{"compound": "m-HfO2", "system": "F dopant on an O site paired with the O vacancy, O sites with 4 Hf ligands, mean bond length 2.20 Å, and 3 Hf ligands, mean bond length 2.08 Å, net spin moment 1 μB when the charge is 0 and 0 μB when it is -1", "method": "HISS", "remark": "the host also self-traps holes; such values missed their lab check", "0 K emission peak width (FWHM) for capture of a VBM hole by the -1 charge state [eV]": 0.47}